Calculated properties

Crystal & Space group & System & Theory & Result \\
\hline
In4Ga3P6As & Cm & - & r²SCAN+rVV10 & theoretical max. energy gap near E_F 1.250 eV; theoretical occupied-unoccupied gap 1.250 eV \\
Ga6PN5 & P31m & - & PBE & E_f -0.34 eV/atom \\
Na4HgP2 & R-3m & As replacing P (AsP), 1-in-8 replacement & PBEsol & theoretical max. energy gap near E_F 0.864 eV; theoretical occupied-unoccupied gap 0.864 eV \\
Mg2GeSiN4 & Pc & - & optB88-vdW & electron effective mass m* 0.29 mₑ \\